Simulation summary

* wurtzite aluminum nitride (P6_3mc, No. 186), Be_Al–Ge_Al, lowest-energy configuration for each charge state: DFT-HSE06 (remark: its two charges lie on unlike sites or axes; not checked against measurements) ε(+1/0) − E_VBM at ΔV/V = -1.5% (hydrostatic) 0.399 eV, ε(+1/0) − E_VBM at ΔV/V = +1.5% (hydrostatic) 0.504 eV, defect level E(+1/0) − Ev, (001) biaxial strain of -2% 0.582 eV, defect level E(+1/0) − Ev, (001) biaxial strain of +2% 0.293 eV, defect level E(+1/0) − Ev in the most stable orientation, uniaxially stressed along [100] to -1% strain 0.481 eV, defect level E(+1/0) − Ev in the most stable orientation, uniaxially stressed along [100] to +1% strain 0.423 eV
* ordered Hf0.5Zr0.5O2 (Pc, No. 7), C_O–La_Hf, ordered alloy, lowest-energy configuration for each charge state: DFT-HSE06 (remark: the pair may not be bound; its two charges lie on unlike sites or axes; not checked against measurements) ε(-1/-3) − E_VBM at ΔV/V = -1.5% (hydrostatic) 3.842 eV, ε(-1/-3) − E_VBM at ΔV/V = +1.5% (hydrostatic) 3.678 eV, defect level E(-1/-3) − Ev, (001) biaxial strain of -2% 3.978 eV, defect level E(-1/-3) − Ev, (001) biaxial strain of +2% 3.552 eV, CTL (-1/-3) referenced to the valence band edge at -1% strain, uniaxial loading along [100] 3.740 eV, CTL (-1/-3) referenced to the valence band edge at +1% strain, uniaxial loading along [100] 3.773 eV